LDA run on lanthanum- and silicon-doped Pca2_1 HfO2 with the two dopants on 12.5% and 6.25% of the cation sites respectively and 3.12% of the O sites vacant for charge compensation, no applied stress, random alloy modelled by one Hf26La4Si2O62 SQS, single-domain, axis convention: 1 the longest axis, 3 parallel to P on the fluorite-referenced branch (remark: not checked against measurements) finished: piezoelectric tensor component e33 = -0.51 C m⁻², piezoelectric tensor component e31 = 0.25 C m⁻², piezoelectric tensor component e32 = -0.26 C m⁻², piezoelectric tensor component e15 = 0.58 C m⁻², piezoelectric tensor component e24 = 1.58 C m⁻²
B2GP-PLYP-D3(BJ)//ωB97X-D3(BJ) run on gas-phase dissociative ionization e⁻ + Cu(nacnac)(C2H4) → Cu(nacnac)⁺ + C2H4 + 2 e⁻, nacnac: N,N'-dimethyl-2,4-pentanediiminato (remark: not checked against measurements; spin-contaminated) finished: thermodynamic threshold (T = 0 K) = 8.35 eV
r2SCAN ΔSCF on r2SCAN+rVV10 geometries run on bare AlN(10-10), surface Al atom (bonded to 3 N, and to N of the adsorbate; level with the adsorbate-free surface's top heavy atom; Al-N 1.80 to 1.89 Å, Al-adsorbate N 2.00 Å; one of 3 alike) beside reacted Ta(NMe2)5 (split into C8H24N4Ta (on Al and N) and C2H6N (on Al)), coverage 0.59 per nm² (remark: its lab check passed, but had no case like this; its calibration, in a metal, may not carry over; other products may be lower) finished: binding energy Eb of the aluminum 2p3/2 level with respect to the vacuum level of the surface without adsorbates (calibrated to one measured line) = 77.69 eV
LAK on r2SCAN geometries run on amorphous In-Ga-O with In:Ga = 1:1, O atom (bonded to 1 In and 2 Ga; to 2 In and 2 Ga without the defect; 3.87 Å from the defect) at an O vacancy holding two H (charge +2; as one H on metal and a hydroxyl; the missing O was bonded to 3 In and 1 Ga; nearest metals In at 2.0 Å, In at 2.2 Å, Ga at 2.4 Å, In at 2.8 Å and In at 3.8 Å) (remark: such values missed their lab check; a learned potential made the glass) finished: nuclear quadrupole coupling constant C_Q of ¹⁷O = 5.03 MHz
DD-r2SCAN run on cubic Y2O3, Y vacancy, 6-coordinate Y site, mean Y–O bond length 2.28 Å, spin-only moments 3 μB (charge +2) and 2 μB (charge +1) (remark: the spin is unsure; the host also self-traps holes; from an extrapolated curve; such barriers missed their lab check, and real ones can be far lower) finished: classical thermal barrier for hole capture from the 1D configuration-coordinate model, starting charge state +1 = 0.01 eV
DD-r2SCAN + one-dimensional multiphonon theory with HSE06 coupling run on 4H-SiC (P6_3mc), Sc incorporated on the Si sublattice complexed with a C interstitial, cubic-like Si lattice site (k), N↑ − N↓ = 1 at charge 0 and 0 at charge -1 (moments in μB), local-minimum but not lowest-energy structure at charge -1 (remark: such values missed their lab check badly, and real capture can be far faster) finished: electron trapping cross-section at 300 K, direct multiphonon mechanism, trap charge 0 before capture = 9.8e-17 cm²
r2SCAN molecular dynamics run on aluminum (111) (clean starting surface, added oxygen coverage 14.5 nm⁻²), recoil ejection of Al from the surface, kick along the outward normal to Al, 9 Al-Al and 3 Al-O bonds to the surface, 0.72 Å below the highest atom, 0.83 nm² cell at 0 K, one trajectory at 10.19 eV recoil finished: sphere-integrated magnetic moment on the Al after 53.35 fs = 0.00 μB, sphere-integrated magnetic moment on the Al after 64.4 fs = 0.00 μB, sphere-integrated magnetic moment on the Al after 81 fs = 0.00 μB, sphere-integrated magnetic moment on the Al after 102 fs = 0.10 μB
r2SCAN on HSE06 geometries run on GaN, Mn incorporated on the Ga sublattice complexed with Sn incorporated on the Ga sublattice, charge 0, spin 5/2, about C1 symmetry, nucleus: N with 2 Ga at 1.92 to 1.93 Å, 1 Sn at 2.00 Å and 1 Mn at 2.09 Å, 2.09 Å from the atom with the most spin (remark: in a test radical the isotropic part was over 25% off the all-electron value) finished: a_iso(¹⁴N) = 2.92 MHz, ¹⁴N anisotropic hyperfine constant b (A∥ = a + 2b) = 0.39 MHz
HSE06-D3(BJ)//r2SCAN+rVV10 run on clean (1-102) face of α-phase Al2O3, etch step (*Cl)2(*O)2AlCl → the surface without it + AlCl3(g) (AlCl3 leaving; once the site has reacted with 3 HCl), cell area 1.22 nm² (remark: not checked against measurements; other bonds change too) finished: reaction energy to separated products = 3.13 eV
PBEsol ΔSCF on r2SCAN geometries run on TiN(001)/a-SiO2/TiN(001) stack with 1.7 extra O atoms per nm², Ti atom (bonded to 1 H at 1.74 Å and 6 N at 2.13 to 2.19 Å; bonded to the added H; 2.2 Å into the electrode from the electrode's outer plane) at interstitial H (3.2 Å into the electrode from the electrode's outer plane) in a stack (remark: atoms' shifts narrowly missed their lab check; one small model of the interface) finished: Fermi-level-referenced Ti 2p3/2 binding energy (calibrated with one measured line) = 455.36 eV, Ti 2p core-level shift relative to the mean binding energy inside the defect-free electrode = -0.19 eV, initial-state (IS) core-level shift ΔEIS of Ti 2p, with the mean binding energy inside the electrode of the defect-free system taken as zero = -0.17 eV, Ti 2p CLS, final-state part (ref. electrode interior mean, no defect) = -0.02 eV
transition-state theory on r2SCAN+rVV10 run on a-HfAl2O5, reaction Al-O + H2 → Al-H + H-O of one molecule with one Al-O bond, attack on Al bonded to 5 O, cleaving one typical 1.82 Å bond to O that links 3 Al, at 98° and 132° to that bond (remark: not checked against measurements; a learned potential made the glass; other bonds change too; the search is unsure in glasses with a metal; the attacked bond doesn't fully break; no tunnelling or back reaction) finished: intrinsic rate constant at 400 °C with the molecule in place at the bond (log10 of the value in s⁻¹) = 2.6, reaction rate per bond at 400 °C in equilibrium with a gas reservoir at 1 bar (log10 of the value in s⁻¹) = -13.6, intrinsic rate constant at 900 °C with the molecule in place at the bond (log10 of the value in s⁻¹) = 6.9, reaction rate per bond at 900 °C in equilibrium with a gas reservoir at 1 bar (log10 of the value in s⁻¹) = -5.1
HSE06 + transition-state theory with a kT/h prefactor run on an O vacancy near the interface of HfSiO4 on Si(001), 0.7 Å into the amorphous HfSiO4 from interface 2, the lower (001) face of Si against HfSiO4, total charge +1, reaction: H in the O vacancy → the vacancy + H on a nearby anion (remark: one path at one site in one model; not checked against measurements) finished: log10(k_forward [s⁻¹]), ZPE included, at 125 °C = -11.8, log10(k_forward [s⁻¹]), ZPE included, at 400 °C = -1.5, log10 kr (s⁻¹, ZPE-corrected, T = 125 °C) = 2.0, log10 kr (s⁻¹, ZPE-corrected, T = 400 °C) = 6.7
HSE06 run on alpha-quartz SiO2 (P3_221), C incorporated on the Si sublattice complexed with Zr incorporated on the Si sublattice, charge +1, spin 1/2, about C1 symmetry, nucleus: Si with 4 O at 1.60 to 1.63 Å, 3.4 Å from the atom with the most spin (remark: the isotropic part lacks core polarization) finished: A_iso(²⁹Si) = 1.55 MHz, b(²⁹Si) (A∥ = a + 2b) = -0.50 MHz
PBEsol run on unpassivated Si(100) reconstructed into asymmetric dimers with p(2×2) periodicity, band of the C-C stretch of CH3 bonded to C (mixed with the N-C stretch of CH2 bonded to C and N; the 3rd highest in wavenumber of 3 such; 2 modes per cell) at the reacting site after the step Hf(NEtMe)4 → Hf(NEtMe)3* + NEtMe*, 1.2 nm² surface cell (remark: not checked against measurements; the product may have lower forms) finished: surface-normal component of the infrared intensity per cell = 13 km/mol
r2SCAN run on F on O's site in amorphous In-Ga-Zn oxide (In:Ga:Zn = 1:3:6), at an O site originally bonded to Ga at 1.84 Å, Zn at 1.99 Å, Zn at 2.01 Å, Zn at 2.07 Å (remark: a learned potential made the glass; not checked against measurements; one site in one model) finished: Fermi level, counted upwards from the conduction band minimum, at which the ion takes two electrons and parts into a neutral O vacancy and a distant ion (charge +1) = 0.69 eV
harmonic transition-state theory on r2SCAN+rVV10//rev-vdW-DF2 run on the reaction CH2CHC* → CHCHC* + H* on Al/Cu-terminated η2-CuAl(001) (axes b < c < a) (remark: the same calculation in rev-vdW-DF2 missed its lab check on barriers) finished: log10(k1/s⁻¹), forward step, T = 200 °C = -0.2, log10(k1/s⁻¹), forward step, T = 300 °C = 2.2, log10(k1/s⁻¹), forward step, T = 400 °C = 3.8, log10 of the backward rate constant in site⁻¹ s⁻¹ at 300 °C and unit coverages = 6.5